{"formula": "BAl6PAs6", "sg": "Imm2, #44", "xc": "PET-MAD-S 1.6 (machine-learned potential)", "ΘD (elastic) [K]": 427.4}